First-principles data

[PBE0-D3(BJ)] gaseous Fe(CO)4 (remark: a ground state's spin is unsure): dipole moment = 1.11 D, HOMO energy = -6.86 eV, theoretical HOMO-LUMO gap = 3.75 eV, zero-point energy = 85.5 kJ/mol, standard entropy at 298 K = 413 J/(mol K), harmonic wavenumber of the strongest infrared band = 2106 cm-1